Computed values

r2SCAN+rVV10//rev-vdW-DF2 predicts that Ru(CO)₅ adsorbed on the Al-terminated RuAl(100) surface precovered with 14.9 Al atoms/nm² (1.61 nm² surface supercell) (remark: the same calculation in rev-vdW-DF2 missed its lab check on clean surfaces; an adsorbed state may be short-lived; the layer is metastable) has an energy of adsorption (negative = exothermic) of -2.79 eV and a ΔΔE_ads vs. clean surface (positive = weaker binding) of -0.49 eV.
r2SCAN+rVV10//rev-vdW-DF2 gives I atom adsorbed on Ru(0001) at an I precoverage of 4.9 nm⁻² (1.02 nm² surface supercell) (remark: the same calculation in rev-vdW-DF2 missed its lab check on clean surfaces) an energy of adsorption (negative = exothermic) of -2.74 eV and a ΔΔE_ads vs. clean surface (positive = weaker binding) of 1.16 eV.